Simulation summary

Task: estimate the HSE06 (relaxed in HSE06) result for O interstitial in amorphous InGaZnO4 (cooling rate 270 K/ps) (remark: a learned potential made the glass; not checked against measurements, and a related check on crystals missed).
Answer: standard deviation over sites of the effective correlation energy U 0.40 eV